Simulation summary

## Ti6CrCo5 [Cmmm]
PBEsol results
total magnetic moment per atom: 0.17 μB per atom

## AgZnInSe3 [Cm]
PBEsol results
compression modulus: 57 GPa

## strontium oxide [P63/mmc], +2% biaxial strain in the (11-20) plane
LDA results
theoretical E_gap: 3.01 eV
measured: unstrained SrO (phase not stated): band gap 5.7 eV (indirect, approximate)

## Ba2Pd4Sn3Bi [P-4m2]
HSE06 results
theoretical E_gap: 0.00 eV

## C18Cl12 [C2/c]
PET-MAD-S 1.6+D3(BJ) (machine-learned potential) results
volume per atom: 18.6 A^3/atom

## KHg4Bi3 [P4/mmm], -1.5% biaxial strain in the (001) plane
HSE06 results
remark: doubtful
D(E) averaged from about 0.2 eV below to about 0.2 eV above EF: 0.309 states/eV per atom

## magnesium sulfide [P3m1]
HISS+SOC results
theoretical minimum direct energy gap: 5.070 eV
direction-averaged hole mass mh (harmonic mean): 0.847 m_e

## Zr2Sn [Pnma]
PET-MAD-S 1.6 (machine-learned potential) results
lowest zone-center optical phonon frequency (negative if imaginary): 57.01 1/cm

## La4YZr3Bi2Sb2 [C2]
HSE06 results
D(E) averaged from about 0.4 eV below to about 0.4 eV above EF: 1.045 states/eV per atom

## Ta6AlGaP [P-6], on the lattice of Zr6AlGaP
r2SCAN results
D(E) averaged from about 0.2 eV below to about 0.2 eV above EF: 0.595 states/eV per atom

## C3NH5Br, freestanding sheet
HSE06 results
remark: doubtful: two programs disagree under PBEsol
unit cell dimension a: 5.519 Å

## Sc2FeAl4Ga2 [I4/mmm]
LDA results
volume per atom: 16.3 A^3/atom

## SnBiSe3 [R-3], +0.8% biaxial strain in the (0001) plane
r2SCAN+D3(BJ) results
ΔE vs. the undeformed cell: 0.934 meV per atom
mean in-plane normal stress in the tension-positive convention: 0.657 GPa

## sodium octafluorotantalate [C2/c], at 4 GPa
evGW0+BSE results
electron–hole binding energy of the lowest direct excitonic state: 3.330 eV
first bright exciton energy EX: 8.130 eV
BSE refractive index at 589 nm: 1.460

## CdMg3O4 [R-3m]
SevenNet-l3i5 (machine-learned potential) results
G_VRH: 77.79 GPa
Young's modulus (Voigt–Reuss–Hill average): 198.3 GPa
elastic stiffness coefficient c11: 255.4 GPa
elastic stiffness coefficient c12: 91.26 GPa
elastic stiffness coefficient c13: 84.42 GPa
elastic stiffness coefficient c33: 287.9 GPa

## CdRuNi2C [P4/mmm]
HSE06 results
volume per atom: 11.9 A^3/atom

## Cu2Co3PtAl2 [Pmmm], on the lattice of Ir2Co3PtAl2
PBEsol results
D(E) averaged from about 0.2 eV below to about 0.2 eV above EF: 0.869 states/eV per atom
spin polarisation in the vicinity of the Fermi level: -54.20 %
largest local spin magnetic moment μ_spin: 1.493 Bohr magnetons

## Cr4TlGa [P4/nmm]
r2SCAN+rVV10 results
remark: doubtful: it includes the strain energy of another functional's geometry
formation energy from the elements: 0.30 eV atom⁻¹

## TiSHI [R3m]
TASK results
CBM effective mass: 1.37 m_e

## cubic niobium carbide, +1.6% biaxial strain in the (110) plane, other dimensions held
r2SCAN results
average nearest-neighbor distance: 2.259 Å
shortest bond length from Nb to its first coordination sphere: 2.259 Å
largest Nb–ligand distance in the first coordination shell: 2.277 Å

## Hf6CuAuAl4 [I4/mmm]
HSE06 results
formation energy from the elements: -0.33 eV atom⁻¹

## Al5Sb4As [R-3m]
r2SCAN results
D(E) averaged from about 0.2 eV below to about 0.2 eV above EF: 0.415 states/eV per atom

## Ag2SiSeTe2 [Cmc21]
PET-OMat-S+D3(BJ) (machine-learned potential) results
formation energy from the elements: -0.05 eV atom⁻¹

## carbon disulfide [Pbcn]
LDA results
remark: doubtful
CBM effective mass: 1.62 m_e